First-principles data

Formula & Symmetry & System & Theory & Electron affinity [eV] \\
\hline
antifluorite rubidium selenide & #225 & (111) face, 18.4 Å thin film & HSE06@PBE & 1.11 \\